Simulation summary

At the DD-r²SCAN level, Ba incorporated on the Hf sublattice complexed with F incorporated on the O sublattice in baddeleyite-type HfO₂ (energetically preferred configuration in each charge state) (remark: not checked against measurements) shows a lowest diagonal component of the elastic dipole tensor in its principal axes, for charge state -1 and a Fermi level at the valence band edge (positive if it swells the crystal) of 15.2 eV, an elastic dipole tensor, middle principal component, q = -1, E_F at VBM, positive if the defect expands the lattice of 24.9 eV and a maximum eigenvalue of the elastic dipole tensor P_ij for q = -1 and E_F = E_VBM (positive = expansive) of 36.1 eV. At the DD-r²SCAN level, Mg on Ga's site next to Mn on Ga's site in wurtzite GaN in P63mc (in its lowest form at each charge) (remark: not checked against measurements) shows a lowest diagonal component of the elastic dipole tensor in its principal axes, for charge state +1 and a Fermi level at the valence band edge (positive if it swells the crystal) of -1.0 eV, an elastic dipole tensor, middle principal component, q = +1, E_F at VBM, positive if the defect expands the lattice of 3.5 eV and a maximum eigenvalue of the elastic dipole tensor P_ij for q = +1 and E_F = E_VBM (positive = expansive) of 3.7 eV. At the DFT-HSE06 level, F incorporated on the C sublattice complexed with Ga incorporated on the Si sublattice in 4H-SiC in P6₃mc (energetically preferred configuration in each charge state) (remark: not checked against measurements) shows a lowest diagonal component of the elastic dipole tensor in its principal axes, for charge state +2 and a Fermi level at the valence band edge (positive if it swells the crystal) of 6.7 eV, an elastic dipole tensor, middle principal component, q = +2, E_F at VBM, positive if the defect expands the lattice of 12.2 eV and a maximum eigenvalue of the elastic dipole tensor P_ij for q = +2 and E_F = E_VBM (positive = expansive) of 13.1 eV.